[r²SCAN+D3(BJ)] In2Al2AsPBi2 in Cmm2 (remark: doubtful: it includes the strain energy of another functional's geometry): E_mix (ref. InAlAsBi and InAlPBi, both Pmm2) = 0.475 meV per atom